Computed values

## HfO₂ in the tetragonal P42/nmc structure with Mg replacing 3.12% of the cations, charge-balanced by vacancies on 1.56% of the O sites, lattice-matched to the polar phase's (001) plane under -3% biaxial strain, own minimum-energy orientation, cation disorder from a single Hf₃₁MgO₆₃ SQS
LDA results
remark: the same calculation in r2SCAN+rVV10 missed its lab check; the tetragonal cell is distorted, and is tetragonal only on average
ΔE vs. polar Pca21 film: 11.7 meV per formula unit

## tetragonal ZrO₂:Ce (P42/nmc, Ce at 6.25% of cations), lattice-matched to the polar phase's (111) plane under +2% biaxial strain, own minimum-energy orientation, cation disorder from a single Zr₃₀Ce₂O₆₄ SQS
r2SCAN+rVV10 results
remark: this method missed its lab check; the tetragonal cell is distorted, and is tetragonal only on average
ΔE vs. polar Pca21 film: 9.9 meV per formula unit